| Compound | Method | Remark | Segregation energy from its most stable site in bulk Ir (negative if bound) [eV] |
|---|---|---|---|
| Cl diffusion along the Σ5 twist grain boundary on the (001) plane of fcc Ir | PBEsol | the same calculation in r2SCAN missed its lab check | -1.93 |